DFT results

Task: estimate the WC result for a neutral selenium vacancy (next to 2 Ti and 1 V) in a sheet of V2TiSe6 (supercell size: 27 atoms).
Answer: DOS near E_F (about ±0.4 eV) 0.469 states/eV per atom, electron spin polarization in an energy window around E_F 44.18 %, net spin magnetization integrated over the cell 7.978 μ_B and largest single-site spin moment (m_max) 1.548 μ_B

Q: What does HISS give for a slab model of the (100) surface of InZrSc2 (film thickness ca. 13 Å, Miller indices {110} in the underlying tetragonal lattice, Ti substitution at the outermost Sc positions)?
A: The electron work function is 3.8 eV.

Q: What does r2SCAN give for Re substituting for Al (site 2 of 2) in D022 VAl3 (I4/mmm) (1 in 27)?
A: The DOS near E_F (about ±0.4 eV) is 0.411 states/eV per atom.

Q: What does HSE06 give for the (11-20) face of Hg2U (P6/mmm, #191) (5.1-Å-thick slab)?
A: The DOS near E_F (about ±0.2 eV) is 0.544 states/eV per atom, the electron spin polarization in an energy window around E_F is -17.85 % and the largest single-site spin moment (m_max) is 2.778 μ_B.

Q: What does HSE06+D3(BJ) give for ordered GaSe0.5S0.5 (Cm, #8)?
A: The V/N is 22 Å³/atom.

Q: What does r2SCAN give for the (001) face of RbBS3 (P21/c, #14) (11.2-Å-thick slab)?
A: The IP is 5.1 eV.

Q: What does PBEsol give for the (10-10) face of GaCu2RhSc4 (R-3m, #166) (6.6-Å-thick slab)?
A: The γ_surf is 1.7 J/m2.

Task: estimate the r²SCAN+D3(BJ) result for a sheet of AgP2F12 (P-1) (2 layers).
Answer: cleavage energy 0.2 J/m2

Task: estimate the r2SCAN result for Co5NbSc4 (P4/mmm, #123).
Answer: enthalpy of formation -0.3 eV atom⁻¹

Q: What does MACE-MPA-0 (machine-learned potential) give for a neutral tellurium vacancy (site 1 of 2) in Sc6PTe3Se2 (C2/m, #12) (36-atom simulation cell, with respect to the elemental phases)?
A: The E_f is 3.2 eV.

Q: What does TM give for the (100) surface of NiAl2 (Immm) (6.2 Å film) (remark: doubtful)?
A: The electron work function is 4.6 eV.

Task: estimate the PBEsol result for the (001) surface of Li9BiSb2 (Immm) (6.9 Å film).
Answer: electron affinity χ 3.6 eV

Q: What does PBEsol give for a neutral palladium-on-platinum antisite defect in Pd3PtLa4 (Pmm2, #25) (32-atom simulation cell, with respect to the elemental phases)?
A: The E_f is 0.7 eV.

Task: estimate the MACE-MPA-0 (machine-learned potential) result for the (010) face of Cr5V (Cmmm, #65) (6.0-Å-thick slab).
Answer: γ_surf 3.2 J/m2

Task: estimate the PBEsol+DMFT result for geikielite (TiMgO3).
Answer: long-time d-shell moment in the paramagnet (maximum over sites) 0.023 μ_B and max. d-shell μ_inst 1.168 μ_B

Task: estimate the vdW-DF-C09 result for the (010) face of Al2CuPd2Y3Mg (Amm2, #38) (18.5-Å-thick slab) (remark: doubtful: it includes the strain energy of another functional's geometry).
Answer: γ_surf 1.8 J/m2

Q: What does r2SCAN give for an indium-for-cadmium substitution in ordered Cd0.25Hg0.75S (I-42m, #121) (1 of 4 replaced)?
A: The calculated ε(lowest unoccupied) − ε(highest occupied) is 0.000 eV.

Task: estimate the r²SCAN+D3(BJ) result for a two-dimensional crystal of ZrHfS3Se (C2/m, #12) (layer count 1).
Answer: average distance from each atom to its closest neighbor 2.568 angstrom, vertical distance between the top and bottom atoms 3.045 angstrom, unit-cell edge length a 3.686 angstrom and lattice parameter b 6.383 angstrom

Task: estimate the BEEF-vdW result for a tin-for-germanium substitution in GaY8Ge3Te4 (R-3m, #166) (1 of 6 replaced).
Answer: DOS near E_F (about ±0.4 eV) 0.446 states/eV per atom

Task: estimate the r2SCAN result for neutral interstitial silver in Zn5AgCa2 (P21/m, #11) (supercell size: 32 atoms).
Answer: DOS near E_F (about ±0.4 eV) 0.436 states/eV per atom

Q: What does N12 give for a barium-for-strontium substitution (3-fold site) in InPd2Sr5 (Fmmm, #69) (1 of 20 replaced)?
A: The DOS near E_F (about ±0.4 eV) is 0.618 states/eV per atom.

Q: What does LDA give for a two-dimensional crystal of Ga3InSe3S?
A: The electron affinity χ is 4.5 eV.

Q: What does PBEsol give for the (100) face of Zn3Be2SSe4 (I-4m2, #119) (5.7-Å-thick slab)?
A: The electron affinity χ is 4.1 eV.

Task: estimate the HSE06 result for the (100) face of WSnCdO6 (P42nm, #102) (9.7-Å-thick slab).
Answer: IP 8.7 eV